{"compound": "gallium nitride", "system": "at 4 GPa", "method": "PBEsol", "static k value": 10.1, "experimental value": "GaN (wurtzite, P63mc) at ambient pressure: static permittivity 9"}
{"compound": "Ga6P5As", "space_group": "P3m1", "method": "r²SCAN", "static k value": 11.4}